[LDA] wurtzite Al0.75Sc0.25N with Ga on 8.33% of the cation sites, (0001) film at -3% biaxial strain, one quasi-random Al32Sc12Ga4N48 cell, single domain (remark: the same calculation in r2SCAN+rVV10 missed its lab check): effective piezoelectric coefficient d33,f of a clamped film along the film normal = 4.33 pm/V
[PBEsol] Al-doped polar orthorhombic HfO2 (Pca2₁) with Al on 6.25% of cation sites and charge-compensating vacancies on 1.56% of O sites, (001) film at -2% biaxial strain, one quasi-random Hf30Al2O63 cell, single domain, axis 1 the long one and 3 along the polarization as counted from fluorite (remark: not checked against measurements): effective piezoelectric coefficient d33,f of a clamped film along the film normal = -0.95 pm/V
[PBEsol] polar orthorhombic (Pca21) HfO2 with Sr on 6.25% of the cation sites and compensating vacancies on 3.12% of the O sites, (001) film at -2% biaxial strain, one quasi-random Hf30Sr2O62 cell, single domain, axis 1 the long one and 3 along the polarization as counted from fluorite (remark: not checked against measurements): effective piezoelectric coefficient d33,f of a clamped film along the film normal = -2.35 pm/V
[PBEsol] polar orthorhombic (Pca21) ZrO2 with La on 6.25% of the cation sites and compensating vacancies on 1.56% of the O sites, (001) film at 0% biaxial strain, one quasi-random Zr30La2O63 cell, single domain, axis 1 the long one and 3 along the polarization as counted from fluorite (remark: not checked against measurements): effective piezoelectric coefficient d33,f of a clamped film along the film normal = -4.69 pm/V